[HSE06 hybrid DFT] TlMgGaCl6 (space group P312, #149): energy of formation = -1.5 eV per atom
[RPA@r2SCAN] Hf3MoRu2 (space group P4/mmm): energy of formation = -0.5 eV per atom